Computed values

crystal, space group, functional, remark, result
WReSe4, P-6m2, MACE-MPA-0 (machine-learned potential), doubtful: it includes the strain energy of another functional's geometry, enthalpy of formation -0.3 eV per atom
VNbO4, I-4m2, GGA-PBEsol, -, net spin moment 0.3 μB per atom